Calculated properties

WSe3 (P4/mbm) by DFT (PBEsol) → E_form 0.12 eV/atom
Sn2Ge2SeTe3 (Pm) by rev-vdW-DF2 → E_form -0.21 eV/atom
SnCdZn5O7 (R3m) by r2SCAN meta-GGA (remark: doubtful: it includes the strain energy of another functional's geometry) → E_form -1.43 eV/atom
CuAlS2 (Pmn21) by HSE06 hybrid DFT (remark: doubtful: it includes the strain energy of another functional's geometry) → E_form -0.85 eV/atom
ZnGeN2 (R3m) by DFT (PBEsol) → E_form -0.12 eV/atom
VIr7 (P-6m2) by HSE06 hybrid DFT (remark: doubtful: it includes the strain energy of another functional's geometry) → E_form -0.25 eV/atom
HfZrVSe6 (P3m1) by LAK (remark: doubtful: it includes the strain energy of another functional's geometry) → E_form -0.85 eV/atom
Sc5In4Ge (P4/mmm) by PET-OMAD-S (machine-learned potential) → E_form -0.54 eV/atom